Calculated properties

Crystal  Symmetry  System  Theory  Remark  Result
aqueous-phase [Pt(OH)3(H2O)3]+  -  singlet octahedral complex  B3LYP-D4/C-PCM with no outer waters  -  O-H bond length of the most positive H 0.976 Å; zero-point energy 310.9 kJ/mol; coordination number of Pt 6
CCCC(ads) → 2 C2(ads) on NiSi2(111) with Si termination  -  -  r²SCAN+rVV10//rev-vdW-DF2  not checked against measurements; the surface itself rearranges  reaction energy (each species adsorbed separately) 0.07 eV
RhAl  Pm-3m  native rhodium interstitial  PBEsol + defect scattering theory  not checked against measurements; a host atom left its site as it relaxed  residual resistivity in the dilute limit 44.8 μΩ cm per at.%
extra O atom at an interstitial site near the amorphous Al2O3/amorphous InGaZnO4 interface  -  5.3 Å into the amorphous InGaZnO4 from interface 2, bonded to 1 Ga + 1 O + 1 Zn at charge +2, bonded to 1 Ga + 2 In at charge -2  HISS  one site in one model; the defect moves or rebonds away from this site; its depth differs with its charge; the same calculation in HSE06 missed its lab check  effective correlation energy U (charge +1) 0.31 eV
(10-10) surface of β-Si3N4 terminated by NH2 (4.5 nm⁻²) and NH (4.5 nm⁻²)  -  etch step (*N)3Si(OH) + H2O(g) → (*N)2Si(OH)2 + *NH (H2O breaking the Si-N back bond), cell area 1.32 nm²  r²SCAN+rVV10  not checked against measurements  adsorption energy before reaction (negative if bound) -0.62 eV; reaction energy (from the separated reactants to the product, at the best site found) -0.33 eV
amorphous Al2O3 with 7.2 OH per 100 Å² of surface  -  inhibitor layer of chlorotrimethylsilane (bound by SiMe3Cl + H* → SiC3H9* + HCl), surface cell area 1.11 nm²  r²SCAN+rVV10  this method missed its lab check on layers' densities and losses; one patch of a glass that a learned potential made; the slab has a lower form  saturation coverage (until sites run out or further molecules gain over 0.5 eV less than the first) 2.7 molecules per nm²
aminated monoclinic HfO2(001) (bridging NH2: 3.8 nm⁻², bridging OH: 3.8 nm⁻²)  -  surface O atom (bonded to H and 2 Hf, and to Mo of the adsorbate; donating an H bond to O; 1.3 Å below the adsorbate-free surface's top heavy atom) beside the adsorbed product of the step N-H* + MoO2Cl2 → N-MoO2Cl* + HCl, at a coverage of 0.95/nm²  r²SCAN ΔSCF on r²SCAN+rVV10 geometries  its lab check passed, but had no case like this; the surface is metastable, as it has a lower form; the product may have lower forms  core-level O 1s binding energy (from the vacuum level of the adsorbate-free surface, calibrated to one measured line) 536.12 eV; core-level O 1s binding-energy shift (relative to the substrate's own line) 1.41 eV; initial-state part of the O 1s shift (relative to the substrate's own line) 0.60 eV; final-state (screening) part of the O 1s shift (relative to the substrate's own line) 0.81 eV
clean (001) face of TiSi2 in the C54 structure  -  N atom (bonded to 2 C and Hf) of intact adsorbed HfCp(NMe2)3, at a coverage of 0.64/nm²  r²SCAN ΔSCF on r²SCAN+rVV10 geometries  not checked against measurements; the thin slab distorts; the surface is metastable, as it has a lower form; partly dissociated, with a bond stretched by over 18%  initial-state part of the N 1s shift (relative to N bonded to 2 C and Hf in gaseous HfCp(NMe2)3, after adding the adsorbate-free surface's work function) 0.65 eV
gaseous RuH2Cl2⁺  -  quartet, rearranged, cation of: dichlorodihydridoruthenium  ωB97X-D3(BJ)  -  lowest Hirshfeld spin population on one H atom -0.03; highest Hirshfeld spin population on one H atom 0.01; lowest Hirshfeld spin population on one Cl atom 0.06; highest Hirshfeld spin population on one Cl atom 0.42
4H-SiC  -  phosphorus–oxygen complex (P_Si–O_i), 4H polytype, charge +1, on the Si site with 4 C at 1.88 to 1.89 Å and the C site with 4 Si at 1.88 to 1.90 Å, atom: O with 1 C at 1.40 Å and 2 Si at 1.61 to 2.01 Å, part of the defect  HSE06 ΔSCF on r²SCAN geometries  such values missed their lab check  core-level O 1s binding-energy shift (relative to O on C's site at charge +2) -1.57 eV
the gas-phase ligand exchange GaF3 + SiH2Cl2 → GaClF2 + SiH2ClF  -  -  ωB97M-V//ωB97X-D3(BJ)  not checked against measurements  activation enthalpy at 298 K (from separated reactants, singlet path) -35.4 kJ/mol
the reaction Rh(acac)2* → Rh(acac)* + acac* on Si-terminated MnP-type RhSi(011) (axes b < a < c)  -  acac: acetylacetonate  harmonic transition-state theory on r²SCAN+rVV10//rev-vdW-DF2  the same calculation in rev-vdW-DF2 missed its lab check on barriers  log10 of the forward rate constant in s⁻¹ (200 °C) 6.3; log10 of the forward rate constant in s⁻¹ (300 °C) 7.4; log10 of the forward rate constant in s⁻¹ (400 °C) 8.2; log10 of the backward rate constant in s⁻¹ (300 °C, per site at unit coverages) 3.0
Sc2O3 glass  -  one H2O molecule, at rest in the lowest-energy site of one cell, centered 2.03 Å from the nearest atom of the pristine glass, shortest contact H–O 1.34 Å  r²SCAN+rVV10  a learned potential made the glass; bonds of the glass change; for the intact gas, which may also react with the glass  harmonic wavenumber of the guest with the glass held still (highest mode) 2460 cm-1; harmonic wavenumber of the guest with the glass held still (2nd highest mode) 1750 cm-1; harmonic wavenumber of the guest with the glass held still (3rd highest mode) 1590 cm-1; harmonic wavenumber of the guest with the glass held still (4th highest mode) 1200 cm-1; harmonic wavenumber of the guest with the glass held still (5th highest mode) 1060 cm-1; harmonic wavenumber of the guest with the glass held still (6th highest mode) 970 cm-1
gas-phase reaction GaMe2Ph → GaMe2 + Ph  -  -  a collision-limit estimate on ωB97M-V//PBE0-D3(BJ)  not checked against measurements  log10 of an upper bound on the high-pressure rate constant in s⁻¹ (200 °C) -21.2; log10 of an upper bound on the high-pressure rate constant in s⁻¹ (300 °C) -14.1; log10 of an upper bound on the high-pressure rate constant in s⁻¹ (400 °C) -9.1
polar orthorhombic (Pca21) ZrO2 with Ti on 9.38% of the cation sites  -  stress-free, one quasi-random Zr29Ti3O64 cell, single domain, axis 1 the long one and 3 along the polarization as counted from fluorite  r²SCAN+rVV10  not checked against measurements  piezoelectric constant e33 -2.58 C/m²; piezoelectric constant e31 -3.59 C/m²; piezoelectric constant e32 -2.92 C/m²; piezoelectric constant e15 -0.52 C/m²; piezoelectric constant e24 0.63 C/m²
NO-covered Ru(10-11)  -  supercell area of 0.93 nm²  optB88-vdW//rev-vdW-DF2  -  mean adsorption energy per adsorbate (negative if bound) (1.1 per nm²) -2.99 eV; mean adsorption energy per adsorbate (negative if bound) (3.2 per nm²) -2.99 eV; mean adsorption energy per adsorbate (negative if bound) (4.3 per nm²) -2.97 eV; mean adsorption energy per adsorbate (negative if bound) (7.6 per nm²) -2.81 eV; mean adsorption energy per adsorbate (negative if bound) (8.6 per nm²) -2.81 eV; mean adsorption energy per adsorbate (negative if bound) (9.7 per nm²) -2.79 eV